* LaSc5Zn6 in Immm: r²SCAN states at the Fermi level 0.87 per eV per atom
* orthorhombic Ca4InN in Cmcm: r2SCAN+rVV10 states at the Fermi level 0.35 per eV per atom
* rhombohedral TaW2Se4S2 in R3m: r2SCAN+rVV10 states at the Fermi level 0.26 per eV per atom
* rhombohedral VMn11Ga2Al2 in R-3m: r²SCAN states at the Fermi level 0.61 per eV per atom
* monoclinic RuSbP in P2_1/c: r²SCAN states at the Fermi level 0.52 per eV per atom
* rhombohedral Ba8RhPt3 in R-3m: r2SCAN+rVV10 states at the Fermi level 0.46 per eV per atom
* TaCuGa in Amm2: r²SCAN states at the Fermi level 0.34 per eV per atom
* tetragonal SrRu4Ge6 in I-42m: r²SCAN states at the Fermi level 0.30 per eV per atom
* orthorhombic Ti2Sn in Pnma: r²SCAN states at the Fermi level 0.55 per eV per atom
* tetragonal W2GaSi3 in P4mm: r²SCAN states at the Fermi level 0.30 per eV per atom
* tetragonal BaMnPdAs2 in I-4m2: r²SCAN states at the Fermi level 0.45 per eV per atom
* tetragonal HfTiAs in I4/mmm: r²SCAN states at the Fermi level 0.44 per eV per atom
* Sc6Pt5Ga in P2/m: r²SCAN states at the Fermi level 0.55 per eV per atom
* tetragonal La5AlTe4 in I4/m: r2SCAN+rVV10 states at the Fermi level 0.44 per eV per atom
* YNb2Co9 in R-3m: r²SCAN states at the Fermi level 1.14 per eV per atom
* orthorhombic Mg5Rh6Zn in Immm: r²SCAN states at the Fermi level 0.48 per eV per atom